{"formula": "HfZrO4", "sg": "Pc", "case": "Co on Hf's site, polar orthorhombic phase, Hf and Zr in alternate (001) planes, charge +1, spin 1, about C1 symmetry, nucleus: Hf with 7 O at 2.01 to 2.55 Å, 4.09 Å from the atom with the most spin", "xc": "DD-PBE0 on HSE06 geometries", "remark": "a lower, rearranged state exists; the ground state is unsure", "net spin within the atom's Voronoi cell [electrons]": -0.006}
{"formula": "monoclinic HfO2", "sg": "P21/c", "case": "Sc–N complex (Sc_{Hf}–N_{O}), charge +1, spin 1/2, on the O site with 3 Hf at a mean 2.08 Å, about C1 symmetry, nucleus: Hf with 7 O at 2.07 to 2.26 Å, 3.1 Å from the atom with the most spin", "xc": "DD-PBE0 on HSE06 geometries", "net spin within the atom's Voronoi cell [electrons]": 0.006}